| crystal | symmetry | experiment | method | remark | result |
|---|---|---|---|---|---|
| Co<sub>10</sub>SiGe | Imm2 | - | r2SCAN | - | volumetric mass density 8.746 g cm⁻³; mean nearest-neighbour distance 2.457 Å; lattice parameter a 7.453 Å; lattice parameter b 8.170 Å; c lattice constant 4.303 Å; average distance from Si to its 12 nearest neighbors 2.468 Å |
| rutile-type CrO<sub>2</sub> | - | density 4.89 g/cm³ (rutile, X-ray density), a = 4.42 Å (rutile) | PBEsol | not the ground state | volumetric mass density 4.998 g cm⁻³; mean nearest-neighbour distance 1.879 Å; lattice parameter a 4.419 Å; c lattice constant 2.858 Å; average of the 6 shortest interatomic distances from the Cr site 1.888 Å |
| Ba<sub>4</sub>RhAsCl<sub>2</sub> | P2/m | - | r2SCAN | - | volumetric mass density 4.726 g cm⁻³; mean nearest-neighbour distance 3.174 Å; lattice parameter a 7.984 Å; lattice parameter b 4.617 Å; c lattice constant 8.067 Å; lattice angle β of the conventional cell 109.4 ° |
| In7N2P5 | R3m | - | r2SCAN | - | volumetric mass density 5.163 g cm⁻³; mean nearest-neighbour distance 2.395 Å; lattice parameter a 3.998 Å; c lattice constant 68.76 Å; average distance from the In site to its first coordination shell 2.450 Å |
| ScZr3C | Pm-3m | - | r2SCAN | - | volumetric mass density 5.488 g cm⁻³; mean nearest-neighbour distance 2.513 Å; lattice parameter a 4.642 Å; average of the 6 shortest interatomic distances from the C site 2.321 Å |
| Sc4Ag4AlGa3 | Imm2 | - | r2SCAN | - | volumetric mass density 6.343 g cm⁻³; mean nearest-neighbour distance 2.725 Å; lattice parameter a 4.478 Å; lattice parameter b 12.79 Å; c lattice constant 7.749 Å; average distance from Ga to its 3 nearest neighbors 2.588 Å |
| intermetallic Zr<sub>2</sub>CrAu | Fm-3m | - | r2SCAN | doubtful: a missing or small moment may come from starting with too little spin, or none | volumetric mass density 9.781 g cm⁻³; mean nearest-neighbour distance 2.876 Å; lattice parameter a 6.642 Å; average of the 8 shortest interatomic distances from the Cr site 2.876 Å |
| PtF2Br2 | Cmmm | - | rVV10 | - | volumetric mass density 6.793 g cm⁻³; mean nearest-neighbour distance 2.206 Å; lattice parameter a 7.117 Å; lattice parameter b 7.268 Å; c lattice constant 3.713 Å; average distance from the F site to its first coordination shell 1.996 Å |
| AlAs (aluminum arsenide) | P4/nmm | AlAs (cubic, F-43m): density 3.76 g/cm³ (300 K) | rVV10 | - | volumetric mass density 3.620 g cm⁻³; mean nearest-neighbour distance 2.564 Å; lattice parameter a 4.056 Å; c lattice constant 5.684 Å; average of the 4 shortest interatomic distances from the Al site 2.564 Å |
| Mo2RhCo | Pmmm | - | r2SCAN | - | volumetric mass density 10.77 g cm⁻³; mean nearest-neighbour distance 2.616 Å; lattice parameter a 2.685 Å; lattice parameter b 3.791 Å; c lattice constant 5.355 Å; average of the 12 shortest interatomic distances from the Co site 2.663 Å |
| GaAl<sub>2</sub>BSb<sub>4</sub> | Pm | - | r2SCAN | - | volumetric mass density 4.921 g cm⁻³; mean nearest-neighbour distance 2.485 Å; lattice parameter a 5.971 Å; lattice parameter b 4.173 Å; c lattice constant 8.418 Å; lattice angle β of the conventional cell 90.11 ° |
| BaAg<sub>2</sub>As<sub>4</sub> (barium silver arsenide) | Fddd | - | PBEsol | - | volumetric mass density 6.525 g cm⁻³; mean nearest-neighbour distance 2.616 Å; lattice parameter a 6.992 Å; lattice parameter b 8.563 Å; c lattice constant 22.20 Å; average of the 3 shortest interatomic distances from the As site 2.480 Å |